- Ta3W3Mo2 (Immm, #71), +2.4% strain along [001], no Poisson relaxation: r2SCAN density of states within about 0.2 eV of the Fermi level 0.498 states/eV per atom, uniaxial stress, positive in tension 9.222 GPa
- In2CO (R-3m, #166): MACE-MPA-0 (machine-learned potential) lowest optical phonon at the zone centre (negative if imaginary) 36.33 cm⁻¹